Simulation summary

[ωB97X-D3(BJ)] gas-phase formation of Ir(SiH3)(CO)3 and SiH3CH2CHCH2 from Ir(CH2CHCH2)(CO)3 and Si2H6 by silylation: reacting Ir-C bond length in reactant 1 = 2.13 Å, Mayer bond order of the reacting Ir-C bond in the first reactant = 1.79, Ir Hirshfeld charge (first reactant) = 0.07 e, silicon-silicon internuclear separation in the reacting bond of the second reactant = 2.33 Å, Si–Si Mayer BO (reacting bond of reactant 2) = 0.95, Hirshfeld charge of the reacting Si atom in the second reactant = 0.2 e
[PBE0-D3(BJ)] gaseous BiMe2F: d_Bi-C (central atom-ligand bond) = 2.236 Å, d_Bi-F (central atom-ligand bond) = 2.032 Å, intrinsic atomic orbital partial charge on the central bismuth = 1.10 e, net atomic charge of the central bismuth atom by Bader partitioning = 1.32 e